DFT results

Compound; Space group; Method; Shear modulus μ [GPa]; Elastic modulus [GPa]
Al12Th; I4/mmm; DFT-r2SCAN; 40; 105
MnFe4Si3; Cmcm; DFT-r2SCAN; 94; 239
Ge3STe2; P-3m1; r2SCAN+rVV10; 47; 112
AuHf3N; Pm-3m; r2SCAN+rVV10; 96; 247
As3GeInZn; I-42d; r2SCAN+rVV10; 37; 93
B2Ir7Y3; R-3m; DFT-r2SCAN; 85; 226
As2GdPd3; C2/m; DFT-r2SCAN; 39; 105
Au4CaZn2; I4/mmm; DFT-r2SCAN; 20; 57
FeTa8; I4/mmm; DFT-r2SCAN; 51; 142
HoPdAs; Pnma; DFT-r2SCAN; 57; 147
CCr2Si2Th; P4/mmm; DFT (LDA); 138; 340
Al6Lu17O36Pt; P1; DFT-r2SCAN; 77; 202